| crystal | space group | case | functional | remark | result |
|---|---|---|---|---|---|
| lithium metal | #225 | relaxed using the r2SCAN functional | PBEsol + Boltzmann transport with a constant mean free path | the same calculation in r2SCAN missed its lab check | ordinary weak-field Hall coefficient at 295 K (negative if electron-like) -1.17 ×10⁻¹⁰ m³/C |
| Al12W | #204 | relaxed using the r2SCAN functional | PBEsol + Boltzmann transport with a constant relaxation time | the same calculation in r2SCAN missed its lab check on Hall coefficients for a constant mean free path | ordinary weak-field Hall coefficient at 295 K (negative if electron-like) -5.67 ×10⁻¹⁰ m³/C |
| CuNi2Ti | #59 | relaxed using the r2SCAN functional, a the shortest axis and b the longest | LAK + Boltzmann transport with a constant relaxation time | the same calculation in r2SCAN missed its lab check on Hall coefficients for a constant mean free path; so anisotropic that a polycrystal's value can lie far from the mean | ordinary weak-field Hall coefficient at 295 K (negative if electron-like) (field along a) 3.59 ×10⁻¹⁰ m³/C; ordinary weak-field Hall coefficient at 295 K (negative if electron-like) (field along b) -0.746 ×10⁻¹⁰ m³/C; ordinary weak-field Hall coefficient at 295 K (negative if electron-like) (field along c) 0.726 ×10⁻¹⁰ m³/C; ordinary weak-field Hall coefficient at 295 K (negative if electron-like) (averaged over directions) 1.19 ×10⁻¹⁰ m³/C |
| La3Sn5 | #63 | r2SCAN-relaxed structure, b < a < c | PBEsol + Boltzmann transport with a constant mean free path | the same calculation in r2SCAN missed its lab check | ordinary weak-field Hall coefficient at 295 K (negative if electron-like) (field along a) -5.84 ×10⁻¹⁰ m³/C; ordinary weak-field Hall coefficient at 295 K (negative if electron-like) (field along b) -9.07 ×10⁻¹⁰ m³/C; ordinary weak-field Hall coefficient at 295 K (negative if electron-like) (field along c) -1.06 ×10⁻¹⁰ m³/C; ordinary weak-field Hall coefficient at 295 K (negative if electron-like) (averaged over directions) -5.32 ×10⁻¹⁰ m³/C |